Computed values

1. LaMg$_2$Y$_2$ (Cmcm, No. 63), (0 0 1) surface, t$_{film}$ = 11.0 Å: HSE06 density of states within about 0.2 eV of the Fermi level 0.992 states/eV per atom